Computed values

| Compound | Case | Functional | Remark | Quadrupolar coupling C_Q(²H) [MHz] | Electric field gradient asymmetry parameter |
|---|---|---|---|---|---|
| In₂O₃ with an amorphous structure | H atom (neighbours In at 1.90 Å (which has 5 O), In at 2.07 Å (5 O), In at 2.35 Å (5 O); nearest O at 2.79 and 2.80 Å) at an O vacancy holding two H (charge 0; as two H on metals; the missing O was bonded to 4 In; nearest metals In at 2.0 Å, In at 2.2 Å, In at 2.3 Å, In at 2.6 Å and In at 3.7 Å) | DFT-r2SCAN | such values missed their lab check, which had only other elements; a learned potential made the glass | 0.051 | 0.25 |